crystal	symmetry	case	method	remark	result
an extra Au atom in amorphous Al2O3	-	mean over cells' lowest sites	PBEsol on r2SCAN geometries	not checked against measurements; a learned potential made the glass	(+/3+) level relative to the valence band maximum 0.05 eV; (-/+) level relative to the valence band maximum 1.98 eV
hexagonal La2O3	P-3m1	C on O's site, net spin 0 μB at charge +4 and 1 μB at charge +3, in a metastable form at charge +4	DD-r2SCAN	one charge is never the lowest (negative U)	ΔQ in the one-dimensional configuration coordinate diagram (+4/+3) 3.33 amu^½ Å; maximum displacement of any atom between the q = +4 and q = +3 geometries 0.16 Å
InGaZnO4	P2/m	Al on Ga's site next to a vacancy of Zn, with its cations ordered, net spin 1 μB at charge -1 and 0 μB at charge -2	HISS	one charge is never the lowest (negative U); this method missed its lab check	(2-/-) level relative to the valence band maximum 1.70 eV; (2-/-) level's depth below the conduction band minimum 2.34 eV
amorphous SiO2 surface carrying 4.1 × 10¹⁴ OH/cm²	-	band of the N-C stretch of CH3 bonded to N (mixed with the C-C stretch of CH3 bonded to C; the lower in wavenumber of 2 such; one mode per cell) at the reacting site before the step (O)2Hf(NEtMe)2* + H2O → (O)2Hf(NEtMe)(OH)* + HNEtMe (earlier: Hf(NEtMe)4 binds at O-H and loses NEtMe as HNEtMe, then the grafted group loses NEtMe as HNEtMe to another O-H), slab model with a cell area of 1.5 nm²	DFT-PBEsol	such values missed their lab check in r2SCAN+rVV10; one small patch, and a learned potential made the glass	harmonic vibrational frequency 992 cm-1
a bilayer of α-In2Se3-type Al2Se3 (fourfold side down) in AbBcA CbBaC stacking	-	sites lettered from the bottom, anions in capitals	DFT (LDA)	not checked against measurements; rough, as the gap is nearly or fully closed	total energy minus that of the AbBcA BaAcB stacking 2.77 meV per unit cell; d_int (distance between the layers' facing atomic planes) 3.169 Å; electrostatic potential offset between vacuum plateaus (top minus bottom) -3242.4 mV; interlayer shear mode (SM) frequency for rigid layers 13.2 cm-1; interlayer breathing mode frequency in the rigid-layer approximation 25.2 cm-1
diamond (C)	-	substitutional Ru (RuC), charge +1, spin 1/2, about D2d symmetry, nucleus: Ru with 12 C at 1.82 to 2.58 Å, part of the defect and with the most spin	r2SCAN on HSE06 geometries	not checked against measurements; not a gapped ground state in this method	¹⁰¹Ru nuclear quadrupole coupling constant e²qQ/h 104 MHz
amorphous In-Ga-Zn oxide (In:Ga:Zn = 1:3:2)	-	In atom (with a share of the trapped electrons; neighbours O at 2.19, 2.26, 2.28, 2.33 and 2.39 Å; nearest metal Zn at 2.76 Å; 1.8 Å from the defect) at an O vacancy (charge 0; the missing O was bonded to 1 In and 2 Zn; nearest metals Zn at 1.8 Å, In at 1.8 Å, Zn at 1.8 Å, In at 3.4 Å and In at 3.4 Å)	DFT-r2SCAN	a learned potential made the glass	s-electron gain inside the atomic sphere vs. the same atom with no defect 0.12
a-InGaO (In:Ga = 3:1)	-	In atom (bonded to 6 O; 2.44 Å from the defect) at interstitial H (charge -1; as a hydroxyl; nearest metals In at 2.4 Å, In at 2.6 Å, In at 2.8 Å, In at 2.8 Å and In at 3.5 Å)	HSE06 on r2SCAN geometries	such values missed their lab check, which had only other elements; a learned potential made the glass; it may ionize in a larger cell; metals trap two of the electrons, and in HSE06 such forms are almost never as stable as charge +1; includes a lasting rearrangement of the glass	C_Q (e²qQ/h) of ¹¹⁵In -147 MHz
hexagonal GaN	-	Ca–Zn defect pair (CaGa–ZnGa), charge -1, spin 1/2, about Cs symmetry, nucleus: Ga with 4 N at 1.94 to 1.95 Å, 3.35 Å from the atom with the most spin	PBEsol on HSE06 geometries	-	C_Q(⁶⁹Ga) 3.71 MHz; net spin within the atom's Voronoi cell -0.001 electrons
Sc- and P-codoped o-HfO2 (Pca2₁), Sc at 6.25% and P at 6.25% of the cation sublattice	-	no applied stress, one quasirandom Hf28Sc2P2O64 supercell, single-domain homogeneous reversal by way of the T phase (P4_2/nmc)	DFT-r2SCAN	not checked against measurements; the tetragonal structure is distorted	activation barrier for ferroelectric switching 26.9 meV per formula unit; energy difference between the reversed and initial states at fixed dopant positions 25.4 meV per formula unit; c-axis spontaneous polarization, half the polarization change on switching 37.9 μC cm⁻²
clean (10-10) surface of AlN	-	C atom (bonded to 3 H and Pt; C-Pt 2.05 Å; one of 2 alike) of adsorbed Pt(MeCp)Me3 (with a ligand detached from its metal), 1.08 nm⁻² coverage	r2SCAN+rVV10	partly dissociated, with a bond stretched by over 18%	C–H bond length 1.09 Å; vertical position with respect to the top non-H surface atom prior to adsorption 3.5 Å
amorphous HfO2 with 6.7 OH per nm², then with OH replaced by F at 6.7 per nm²	-	recoil ejection of HfF4 from the surface, outward kick normal to the surface on all of HfF4 including shared ligands, 2 Hf-O and 3 F-Hf bonds to the surface, Hf 1.90 Å below the highest atom, A = 1.19 nm², T = 0 K	HSE06 on r2SCAN geometries	not checked against measurements; a learned potential made the glass	unrelaxed binding energy of HfF4 (cost of removal as a neutral unit, all atoms fixed) 12.74 eV
near-interface N vacancy in Al2O3/Al0.25Ga0.75N(0001)	-	interface 2: N-polar Al0.25Ga0.75N(000-1) against Al2O3, site 3.5 Å into Al0.25Ga0.75N with 4 Ga neighbours	DFT-r2SCAN	one site in one model; the same calculation in HSE06 missed its lab check	Fermi level position above the Al0.25Ga0.75N VBM where the stable charge state changes between +1 and -1 2.71 eV
amorphous 1:4:1 indium-gallium-zinc oxide	-	O atom (neighbours Ga at 1.97 Å (which has 4 O), Zn at 2.00 Å (5 O), Ga at 2.04 Å (5 O), In at 2.16 Å (6 O); H at 2.25 Å; 2.25 Å from the defect) at interstitial H (charge -1; as H on metal; nearest metals Ga at 1.6 Å, Ga at 1.8 Å, Zn at 2.8 Å, Ga at 3.1 Å and In at 3.2 Å)	LAK ΔSCF on r2SCAN geometries	not checked against measurements; a learned potential made the glass; usually not the lowest form at this charge; without the cell's charged background, about 0.2 eV higher per unit of positive charge	oxygen 1s core-level binding energy minus its mean value in the film without defects -0.38 eV
SiO2/Si0.25Ge0.75(001) stack (unstrained substrate)	-	Ge dangling bond (backed by two Ge and one Si) (charge -1; 0.1 Å into the Si0.25Ge0.75 from the interface; nearest its centre are Ge at 0.0 Å, Si at 2.5 Å and Ge at 2.5 Å) in a stack	PBEsol on HSE06 geometries	atoms' shifts narrowly missed their lab check; one small model of the interface; the alloy is an ordered stand-in	defect-induced initial-state Si 2p CLS of a single atom at 4.1 Å from the centre of the defect -0.32 eV; initial-state ΔBE(Ge 2p) due to the defect (avg. of 2 atoms, 4.2 Å from defect center) -0.33 eV; defect-induced initial-state Si 2p CLS of a single atom at 4.3 Å from the centre of the defect -0.22 eV
zinc-blende InP	F-43m	interstitial Cu, charge +1, no free-carrier scattering, 1e20 defects/cm³	HSE06 (partly with r2SCAN force constants) + T-matrix and Boltzmann transport	the same calculation in r2SCAN missed its lab check on dopants that give free carriers; the defect's scattering is probably a little low; rough, as it relaxed to another structure than r2SCAN's; that move may be an artifact of one k-point	avg. phonon-defect scattering rate (ΔIFC only, f = 0.5 THz) 0.0062 ns⁻¹; avg. phonon-defect scattering rate (ΔIFC only, f = 1 THz) 0.25 ns⁻¹; avg. phonon-defect scattering rate (ΔIFC only, f = 1.5 THz) 5.5 ns⁻¹; avg. phonon-defect scattering rate (ΔIFC only, f = 2 THz) 24 ns⁻¹; avg. phonon-defect scattering rate (ΔIFC only, f = 3 THz) 20 ns⁻¹
subsurface interstitial O under the Si/Ti-terminated Ti5Si3(0001) surface	-	the most weakly bound atom of an adsorbed layer of 10.4 O atoms/nm² (5 per cell), with the others left on the surface, most stable site up to 2.15 Å deep	rev-vdW-DF2	-	height h of O above the top atoms of the bare surface -1.37 Å; nearest-neighbor O–Ti distance 2.10 Å; distance from O to its nearest O neighbor in the adlayer 2.85 Å; Bader charge on O -1.38 e
zinc-blende GaP	F-43m	Os on Ga's site, charge 0, spin 1/2, about C3v symmetry, nucleus: Os with 4 P at 2.27 to 2.30 Å, part of the defect and with the most spin	DFT-HSE06	transition-metal guests' couplings missed their lab check; the orbital term is left out, and may be large; the isotropic part lacks core polarization; in a test radical the isotropic part was over 25% off the all-electron value	¹⁸⁹Os anisotropic hyperfine parameter b (A_∥ = a + 2b) 92.6 MHz
zinc-blende ZnS(110), with one H2S for each top Zn, a third of them split into SH and H	-	S atom (in C2H6S; bonded to H and C, and to Zn of the surface; donating an H bond to S) of reacted EtSH (bonded to the surface, from which H2S came loose), coverage 0.82 per nm²	r2SCAN ΔSCF on r2SCAN+rVV10 geometries	its lab check passed, but had no case like this; the surface is metastable, as it has a lower form; other products may be lower	binding energy E_b of the sulfur 2p3/2 level with respect to the vacuum level of the surface without adsorbates (calibrated to one measured line) 168.29 eV; S 2p3/2 BE shift from the substrate signal 1.92 eV; S 2p3/2 CLS in the initial-state approximation, relative to the substrate peak 1.07 eV; S 2p3/2 final-state shift vs. the substrate line 0.85 eV
H-covered Ge(111)	-	reaction GaCH3(g) + H* → GaH(CH3)* (insertion in a surface bond) at a surface Ge atom, 1.25 nm² cell	HSE06-D3(BJ)//r2SCAN+rVV10	not checked against measurements	energy of adsorption before reaction, with negative values for bound states -0.49 eV; energy change on going from the separated reactants to the product -1.55 eV
aqueous cleavage of the Si-B bond of SiH2(OH)-BH3⁻ (a cluster model of boron-doped silicon) by HF with H3O⁺	-	3 extra explicit H2O, [preassociated etchant] = 1 M, direct route, no adduct	ωB97M-V/SMD//B3LYP-D4	this method missed its lab check	reactant-complex free energy at 25 °C, referenced to the free reactants 6.6 kJ mol⁻¹; ΔG(TS1) vs. separated reactants (H transfer, 25 °C) 65.2 kJ mol⁻¹; ΔG of the pre-cleavage intermediate measured from the separated reactants at 25 °C -11.4 kJ mol⁻¹; Gibbs energy of the second transition state relative to the separated reactants (Si-F forms, Si-B breaks and 2 H transfers, 25 °C) -5.2 kJ/mol; G_rel of the product complex (25 °C, reference: infinitely separated reactants) -102.0 kJ mol⁻¹
zinc-blende GaAs	F-43m	S on As's site next to Sn on Ga's site, charge 0	DFT-r2SCAN	-	avg. Bader charge (3 Ga sites, 2.7 Å from defect center) 0.77 e; avg. Bader charge (3 As sites, 3.8 Å from defect center) -0.70 e; avg. Bader charge (2 As sites, 4.0 Å from defect center) -0.67 e; avg. Bader charge (3 As sites, 4.4 Å from defect center) -0.64 e; avg. Bader charge (2 Ga sites, 5.0 Å from defect center) 0.67 e; Bader charge of one Ga atom 5.1 Å from the defect center 0.67 e
an O vacancy with added 2 H near the interface of orthorhombic Hf0.5Zr0.5O2(100) on amorphous SiO2	-	1.8 Å into the orthorhombic Hf0.5Zr0.5O2 from interface 1	DFT-r2SCAN	one site in one model; the passivant doesn't stay bonded at the defect; the defect moves or rebonds away from this site; the same calculation in HSE06 missed its lab check	Fermi energy, from the orthorhombic Hf0.5Zr0.5O2 VBM, at which charge states +4 and 0 are equally stable 2.74 eV
adsorbate-free Rh(111)	-	N atom (in C2H6N; bonded to 2 C, and to 2 Rh of the surface) of the adsorbed product of the step SiMe3(NMe2) → SiMe3* + NMe2*, 1.01 nm⁻² coverage	PBEsol ΔSCF on r2SCAN+rVV10 geometries	its lab check passed, but had no case like this; the product may have lower forms	N 1s binding energy (referenced to the Fermi level, calibrated to one measured line) 398.63 eV